At the r²SCAN+rVV10 level, Ag2BaSe2 (space group P-3m1) shows a computed Kane parameter Ep for the transition across the lowest direct bandgap of 3.92 eV and a computed offset of the absorption edge above Eg of 0.10 eV.

According to r²SCAN+rVV10, CuAlS2 (space group P-3m1) has a formation enthalpy of -0.81 eV/atom.

According to r2SCAN, BiInTeSe2 (space group R3m) has a V/N of 30.2 Å3/atom.

At the PBEsol level, Nd2Ti3O9 (space group C2/m) shows a V/N of 12.2 Å3/atom.

At the r²SCAN+rVV10 level, KSnSeCl (space group Pmn21) shows a formation enthalpy of -1.34 eV/atom.

According to r2SCAN, Zr(OH)2F2·5H2O (space group P-1) has a high-frequency dielectric constant of 2.39.

At the r2SCAN level, YHgTlPb (space group P42/mmc) shows a total magnetic moment per atom of 0.00 μ_B/atom.

According to r2SCAN, Sr2Pb (space group Pnma) has a D_calc of 5.41 g/cm³, an E_compound − E_competing phases of -77 meV/atom and an E_coh of 2.85 eV/atom.

According to HSE06, Li2TaVO6 (space group R3) has a computed band gap Eg of 4.07 eV.

According to the Bethe-Salpeter equation (on r²SCAN's bands), CaCeV2O8 (space group I-4m2) has a Bethe-Salpeter binding energy Eb of the first singlet exciton of 0.904 eV, an energy offset ΔE of the lowest optically bright exciton from the lowest singlet state of 0.000 meV, a first bright exciton's total oscillator strength of 0.37 per nm³, a f_osc (first bright exciton, optimal polarization) of 1.1 per nm³ and a singlet–triplet exchange splitting of the lowest exciton of 5.2 meV.

According to r²SCAN+D4, GaAlF4 (space group P21/m) has a V/N of 13.3 Å3/atom.

According to r²SCANh, Ti2Os (space group P-3m1) has a V/N of 15.2 Å3/atom.

At the r2SCAN level, calcium arsenide (Ca3As2) (space group Pbcn) shows a formation enthalpy of -1.34 eV/atom.

According to r2SCAN, barium magnesium carbonate (BaMg(CO3)2) (space group R-3) has a D_calc of 3.84 g/cm³, an E_compound − E_competing phases of 2 meV/atom and an E_coh of 5.93 eV/atom. When BaMg(CO3)2 (norsethite) is measured, the density is 3.838 g/cm³ (298 K, X-ray cell volume).

At the HSE06 level, RbAuBr3 (space group C2/m) shows a computed band gap Eg of 0.76 eV.

According to PBEsol, Ni4Be3Si3 (space group P-3m1) has a D_calc of 5.28 g/cm³ and a density of states at the Fermi level of 0.24 per eV per atom.